HSE06 predicts that InAlP2 [I-42d] (+1.5% biaxial strain in the (001) plane) has a calculated smallest direct gap of 2.177 eV, an energy relative to the unstrained cell of 3.628 meV/atom and a mean in-plane stress, positive in tension of 1.670 GPa. Experimentally, Al0.5In0.5P (alloy, F-43m) has a smallest direct gap of 2.61 eV (film, 6e+17 carriers per cm³, p-type cladding layer in laser structure, photoreflectance).
r2SCAN predicts that Al2 In1 N1 P2 [Imm2, no. 44] (under 2 GPa pressure) has a volume of 17.9 Å³/atom.